Simulation summary

| formula | symmetry | case | functional | thermoelectric power (TEP) at room temperature with doping of 1e+18 per cubic centimetre [μV/K] | thermoelectric power (TEP) at room temperature with doping of 1e+19 per cubic centimetre [μV/K] | thermoelectric power (TEP) at room temperature with doping of 1e+20 per cubic centimetre [μV/K] | thermoelectric power (TEP) at room temperature with doping of 1e+21 per cubic centimetre [μV/K] |
|---|---|---|---|---|---|---|---|
| CsAuF4 | Immm | electrons | HSE06 + SOC | -734 | -535 | -336 | -133 |
| rutile magnesium fluoride | P42/mnm | positive charge carriers (holes) | HSE06 + SOC | 635 | 438 | 245 | 89 |
| orthorhombic AlSr3As3 | Cmce | free carriers (electrons) | HSE06 + SOC | -413 | -222 | -76 | -35 |
| LiBeAs | P4/nmm | holes | r2SCAN + SOC | 497 | 314 | 155 | 38 |